DFT results

polar o-phase (Pca21) ZrO2 (110) film with 16 layers of metal ions and vacuum on both sides, polar axis along c, clean surfaces
functional: r2SCAN+rVV10
remark: not checked against measurements
mean Bader charge of the cations in cation layer 7, counted inward from the surface and averaged over the two faces: 2.68 e
mean Bader charge of the cations in cation layer 8, counted inward from the surface and averaged over the two faces: 2.68 e

polar o-phase (Pca21) HfO2 (101) film with 8 layers of metal ions and vacuum on both sides, c as the polar axis, uptake of 1 H2O per surface in a 36 Å² cell
functional: r2SCAN+rVV10
remark: not checked against measurements; it may have no barrier to the lower form; only metastable
mean Bader charge of the cations in cation layer 7 from the face the polarization points toward: 2.65 e
mean Bader charge of the cations in cation layer 8 from the face the polarization points toward: 2.63 e

a free-standing (001) film of 8 cation layers cut from monoclinic (P21/c) Hf0.5Zr0.5O2, Hf and Zr in alternate planes, with 2 H2O taken up on each face per 27 Å² cell
functional: r2SCAN+rVV10
remark: not checked against measurements; sensitive to the arrangement of H
cation Bader charge averaged over cation layer 7 (layer 1 at the face with the higher vacuum level): 2.66 e
cation Bader charge averaged over cation layer 8 (layer 1 at the face with the higher vacuum level): 2.66 e